First-principles data

Compound & System & Functional & ΔE$_{def}$(sheet) [eV] \\
\hline
one Pd atom on free-standing monolayer 1H-MoS2 with a 21.8° tilt boundary of pentagons and heptagons, with Mo-Mo bonds & at the transition state for passing through & r²SCAN+rVV10 & 1.71 \\